Calculated properties

r²SCAN predicts that the Te-I (10-11) surface (5.3 Å thick film) (remark: doubtful: it includes the strain energy of another functional's geometry) has a surface energy σ of 0.4 J/m^2.

GGA-PBEsol gives the ScTe<sub>2</sub>Sb<sub>3</sub>Se (11-20) surface (R3m, #160) (10.4 Å thick film) (remark: doubtful: it includes the strain energy of another functional's geometry) a surface energy σ of 0.3 J/m^2.

GGA-PBE gives the Ni<sub>2</sub>GeSi (100) surface (Pmn2<sub>1</sub>, #31) (6.8 Å thick film) a surface energy σ of 1.6 J/m^2.

SevenNet-0 (machine-learned potential) gives the chalcopyrite SnZnP<sub>2</sub> (110) surface (4.0 Å thick film) a surface energy σ of 0.4 J/m^2.

AM05 gives the (100) surface of HfCoNiSi2 (I-4m2) (7.4 Å film) (remark: doubtful: it includes the strain energy of another functional's geometry) a surface energy σ of 2.7 J/m^2.

GGA-PBE predicts that the TiGeSb (100) surface (P4/nmm, #129) (7.4 Å thick film) (remark: doubtful: it includes the strain energy of another functional's geometry) has a surface energy σ of 1.2 J/m^2.

SevenNet-0 (machine-learned potential) gives the (100) surface of BiSi2NbO8 (I-4m2) (10.2 Å film) a surface energy σ of 0.4 J/m^2.

MACE-MPA-0 (machine-learned potential) gives the (10-10) surface of Pd<sub>3</sub>CuSn<sub>4</sub> intermetallic (P-3m1, #164) (10.7 Å thick film) a surface energy σ of 0.7 J/m^2.

GGA-PBE gives the (11-20) surface of lanthanum yttrium oxide LaY<sub>3</sub>O<sub>6</sub> (P3m1, #156) (7.4 Å thick film) (remark: doubtful: it includes the strain energy of another functional's geometry) a surface energy σ of 1.2 J/m^2.

PET-OMat-S (machine-learned potential) gives the (10-10) surface of ZrN (P63/mmc) (8.2 Å film) a surface energy σ of 1.5 J/m^2.

EAM (force field) gives the (010) surface of WMo intermetallic (Cmmm, #65) (6.7 Å thick film) a surface energy σ of 2.4 J/m^2.

LDA predicts that the (11-20) surface of SnSi3C4 (P3m1) (6.4 Å film) (remark: doubtful: it includes the strain energy of another functional's geometry) has a surface energy σ of 2.4 J/m^2.